Computed values

Calculations on selenium incorporated on the oxygen sublattice in monoclinic ZrO2 (P21/c, monoclinic) (charge +3, spin 1/2, on the O site with 3 Zr at a mean 2.09 Å, about C1 symmetry, nucleus: O with 1 Se at 2.04 Å and 3 Zr at 2.15 to 2.35 Å, 2.04 Å from the atom with the most spin) with DD-PBE0 on HSE06 geometries (remark: this charge is never the stable one) yield a ¹⁷O isotropic hyperfine coupling constant of -22.5 MHz, an A_dip(¹⁷O) (A∥ = A_iso + 2A_dip) of -18.2 MHz, an e²qQ/h for ¹⁷O of -5.06 MHz and a spin density integrated over the atom's Voronoi cell of 0.108 electrons.

With PBE0-D3(BJ)/SMD//B3LYP-D4 with 12 explicit outer waters, we obtain for the ionization equilibrium [Cd(CH2N5)(H2O)5]⁺ ⇌ H⁺ + [Cd(CH2N5)(OH)(H2O)4] in aqueous media (ligand, in any protonation state: 5-aminotetrazolate) (remark: the same calculation in ωB97M-V/SMD missed its lab check; the method's mean absolute error on like measurements is 2.2 log units) an acid dissociation constant (pKa) at 25 °C of 7.7.